Calculated properties

Q: What does hybrid DFT (HSE06) give for O24PrSb7Zr6 (P1, no. 1) (remark: without spin-orbit coupling)?
A: The n-type Fermi surface complexity factor N<sub>v</sub>*K* from HSE06 is 1.4, the effective mass m* of electrons along the axis of smallest mass from the HSE06 hybrid functional is 0.78 m_e, the minimum vertical separation between the two lowest conduction bands near the CBM (HSE06) is 0.33 eV, the assured n-type complexity factor calculated with the HSE06 hybrid functional is 1.3, the assured electron DOS mass m<sub>de</sub> calculated with the HSE06 hybrid functional is 1.27 m_e and the min[E<sub>CB2</sub>(k) − E<sub>CB1</sub>(k)] for k near the CBM (HSE06, up to 5 eV) is 0.33 eV.

Q: What does DFT (r2SCAN) give for ReCa<sub>3</sub>O<sub>6</sub> (P2<sub>1</sub>/c)?
A: The modulus of rigidity (G) is 62 GPa and the Young's modulus is 160 GPa.

Task: estimate the BEEF-vdW result for CoSbS (P2<sub>1</sub>3) (compare: mixture).
Answer: energy of formation ΔE<sub>f</sub> at the BEEF-vdW level -0.281 eV/atom, standard deviation σ<sub>BEEF</sub> of the formation energy E<sub>f</sub> 0.116 eV/atom, spread in the energy relative to the mixture of competing phases 137 meV per atom and proportion of ensemble members predicting it to be more stable than the competing-phase mixture 77 %

Task: estimate the DFT (r2SCAN) result for the (10-11) AlScMgO<sub>4</sub> surface (R3m).
Answer: surface energy γ 1.32 J/m2

Task: estimate the the study of adsorption in HSE06 (starting from r2SCAN's structures) result for the (131) surface of NbIrB3 (Cmcm).
Answer: HSE06 adsorption energy of H -0.524 eV

Task: estimate the r2SCAN+rVV10 result for Sb<sub>2</sub>AsSe (Cm).
Answer: computed electronic band gap 0.00 eV

Task: estimate the r2SCAN+rVV10 result for NaCl-type YS.
Answer: theoretical density 4.81 g cm⁻³, E<sub>coh</sub> 6.02 eV/atom and DOS at the Fermi level 0.442 per eV per atom
In experiments on it, the density is 4.83 g/cm³.

Task: estimate the DFT (r2SCAN) result for Rh<sub>3</sub>Ce (Pm-3m).
Answer: bulk modulus 186 GPa

Task: estimate the r2SCAN+U result for the (211) NiMgGeO<sub>4</sub> surface (Imma).
Answer: surface energy γ 1.86 J/m2

Q: What does DFT (r2SCAN) give for the (111) GaPdZr<sub>4</sub> surface (P4/mcc)?
A: The surface energy γ is 1.84 J/m2.

Q: What does DFT (r2SCAN) give for CaNaAsO<sub>4</sub> (Pnma)?
A: The computed electronic band gap is 4.52 eV.

Task: estimate the r2SCAN+rVV10 result for ZrAg<sub>2</sub>Rb<sub>2</sub>Se<sub>4</sub> (C222).
Answer: E<sub>form</sub> of the lowest-energy stoichiometric antisite pair 2.10 eV